Formula & Space group & Theory & Mass per unit volume [g/cc] \\
\hline
Yb-Ni-Au compound YbNi$_{4}$Au & F-43m & r²SCAN & 12.3 \\
ordered LaPt$_{2}$Sb$_{1.5}$As$_{0.5}$ & P-4m2 & r²SCAN & 11.2 \\